{"compound": "AlGa2MgCa", "system": "slab cut parallel to the (100) plane, about 11 Å thick, with Ge for the outermost Al", "method": "PBEsol", "average nearest-neighbor distance ⟨dNN⟩ [Å]": 2.698, "thickness t measured between outermost atomic centres [Å]": 9.059, "first-neighbor distance from a substitutional site to the film's host atoms [Å]": 2.614}
{"compound": "La2AgIn3", "space_group": "P3m1", "system": "(11-20) surface, 9.8 Å film", "method": "HSE06", "remark": "doubtful: it includes the strain energy of another functional's geometry", "specific surface energy [J/m2]": 1.03}
{"compound": "Zn2SnRb2Te4", "space_group": "C2/m", "method": "PBEsol", "remark": "doubtful", "average electron effective mass [m₀]": 0.40}
{"compound": "Ca2SnBi4", "space_group": "I4/mmm", "system": "neutral Bi vacancy, 28-atom cell, from the pure elements", "method": "HSE06", "remark": "doubtful: it includes the strain energy of another functional's geometry", "formation enthalpy [eV]": 0.77}
{"compound": "VTe4", "space_group": "P4/nbm", "system": "two-dimensional crystal, 2 layers", "method": "r2SCAN", "WF [eV]": 5.05}
{"compound": "ZnCd2SeTe2", "space_group": "Cmc2_1", "system": "(100) slab, 13.2 Å film", "method": "r²SCAN+D3(BJ)-ATM", "CBM depth below vacuum [eV]": 3.77}
{"compound": "niobium oxide arsenate (NbAsO5)", "space_group": "P4/n", "system": "(100) slab, 6.6 Å film", "method": "PBEsol", "specific surface energy [J/m2]": 0.89}
{"compound": "Ga2Se3", "space_group": "C2/m", "system": "sheet, 1 layer", "method": "TASK", "computed direct gap Eg,dir [eV]": 2.271, "observed": "bulk Ga2Se3 (α, sphalerite, F-43m): smallest direct gap 2.1 eV"}
{"compound": "CoIrNi5Ru5", "space_group": "Imm2", "method": "r2SCAN", "density [g/cm³]": 11.84, "average nearest-neighbor distance ⟨dNN⟩ [Å]": 2.546, "lattice constant a [Å]": 3.617, "unit-cell parameter b [Å]": 11.01, "c [Å]": 7.399, "mean separation ⟨d⟩ between iridium and its 12 closest neighbors [Å]": 2.606}
{"compound": "SnSi2Ge3", "space_group": "P-4m2", "system": "substitutional Bi impurity at the Ge site (site 2 of 4), 1 in 12", "method": "r2SCAN", "substitution energy E_sub [eV]": 1.48}
{"compound": "platinum monoboride (PtB)", "space_group": "P-3m1", "system": "(11-20) slab, 6.1 Å film", "method": "r²SCAN+SOC", "computed band gap Eg [eV]": 0.00}
{"compound": "BaSr2Mg", "space_group": "C2/m", "method": "PBEsol", "DOS within ~0.4 eV of EF [states/eV per atom]": 1.182}
{"compound": "dihafnium silicide (Hf2Si)", "space_group": "I4/mcm", "system": "substitutional Al impurity at the Si site, 1 in 8", "method": "PBEsol", "DOS within ~0.4 eV of EF [states/eV per atom]": 0.549}
{"compound": "AlRuVTa", "space_group": "F-43m", "system": "(110) slab, 6.6 Å film", "method": "PBEsol+DMFT", "largest persistent d-electron local moment in the paramagnet [μB]": 2.447, "largest unscreened (instantaneous) d-shell local moment [μB]": 2.897}
{"compound": "trirutile magnesium tantalate", "system": "substitutional Mo impurity at the Mg site, 1 in 4", "method": "PBEsol", "cell spin magnetic moment [μB]": 2}
{"compound": "ordered NbW0.5Mo0.5", "space_group": "P4/mmm", "system": "neutral Nb vacancy, 32-atom cell", "method": "HISS", "DOS within ~0.4 eV of EF [states/eV per atom]": 0.601}